First-principles data

* VW2N3 [Cm]: DFT (PBEsol) (remark: without LO-TO splitting) highest zone-center phonon frequency 636 cm-1
* germanium carbide [P-6m2, #187], -1% biaxial strain in the (0001) plane: CHGNet 0.3.0 (machine-learned potential) (remark: without LO-TO splitting) highest zone-center phonon frequency 897 cm-1
* ordered Ga0.5Al0.5As [R-3m, #166]: DFT-LDA (remark: without LO-TO splitting) highest zone-center phonon frequency 236 cm-1
* MnCu4In [F-43m], +3% uniaxial strain along [110], other dimensions held: r2SCAN meta-GGA (remark: without LO-TO splitting) highest zone-center phonon frequency 311 cm-1
* In2Ga5AlAs8 [P3m1, #156]: r2SCAN meta-GGA (remark: without LO-TO splitting) highest zone-center phonon frequency 371 cm-1
* Al5Sb3O3 [Pmm2, #25]: r2SCAN meta-GGA (remark: without LO-TO splitting) highest zone-center phonon frequency 1082 cm-1
* Hg2ZnSe3 [P3m1, #156], at 4 GPa: Stillinger-Weber (force field) (remark: without LO-TO splitting) highest zone-center phonon frequency 334 cm-1
* BePb2S3 [Immm]: PET-OMat-S (machine-learned potential) (remark: without LO-TO splitting) highest zone-center phonon frequency 292 cm-1